## Sr₂FeSnO₆ (P4/mmm)
r2SCAN+U results
unscreened free-carrier plasma energy ħω_p: 2.14 eV
smallest eigenvalue of the unscreened plasma frequency tensor: 0.43 eV
position of the lowest plasmon resonance: 1.15 eV
width of the transparency window above the plasmon: 0.05 eV
solar-weighted absorptance of an optically thick sample: 77 %
fraction of daylight transmitted by a 10-nm-thick film: 75 %